We ran DFT-PBEsol on Cd diffusion along the Σ5(210)[001] STGB in fcc Cu (remark: the same calculation in r2SCAN missed its lab check) and found that its Q = E_f + Em along [001] (E_f = 0 if no defect must form) is 1.38 eV and its Q = E_f + Em along [1-20] (E_f = 0 if no defect must form) is 1.38 eV.